Crystal, Symmetry, Theory, ρ(300 K) [μΩ cm], expt.
C15 Zn2Mg, -, DFT (r2SCAN), 6.4, Zn2Mg (P63/mmc): resistivity 26.6 μΩ cm (298 K)
SnYLi2, Fm-3m, DFT (r2SCAN), 37.3, -
Bi2CuZr6, P-62m, DFT-PBEsol, 65.5, -
ZnBePt2, P4/mmm, DFT-PBEsol, 3.8, -
CoZr6Sb2, P-62m, DFT-PBEsol, 49.4, -
In2Mg, P-3m1, DFT (r2SCAN), 11.0, -
CuLi2Ge2, I41/amd, DFT-PBEsol, 13.3, -
Rh2RaGe2, I4/mmm, DFT-PBEsol, 20.6, -
LaPdSiH, P4/nmm, DFT (r2SCAN), 32.4, -
LaInSb2, Cmcm, DFT-PBEsol, 30.0, -
LaBr, P63/mmc, DFT (r2SCAN), 24.8, -
Cu2LaSi2, I4/mmm, DFT (r2SCAN), 12.9, -
MoZr6Sb2, P-62m, DFT-PBEsol, 98.2, -
SnIn2La, P4/mmm, DFT-PBEsol, 14.0, -
Cu2CaLiSb2, P-3m1, DFT (r2SCAN), 27.9, -
RhV, Cmmm, DFT-PBEsol, 22.6, -